Simulation summary

## trigonal RhCo₂Ag [P3m1], Zn-on-Co substitution (next to 9 Co and 3 Rh), 1-in-18 replacement
r2SCAN meta-GGA results
remark: doubtful: the cells may differ in a second way, such as a distortion that only some of them made, so their differences needn't come from the stated change
lattice constant a: 2.688 Å
lattice constant c: 8.598 Å
mean distance from the doped site to its 12 nearest neighbours: 2.639 Å
change in volume per atom: 1.077 %

## tetragonal Co₈Al [I4/mmm]
r2SCAN meta-GGA results
lattice constant a: 7.509 Å
lattice constant c: 3.539 Å
density: 8.294 g/cm³
mean distance to the nearest neighbour: 2.437 Å
shortest distance between two atoms: 2.418 Å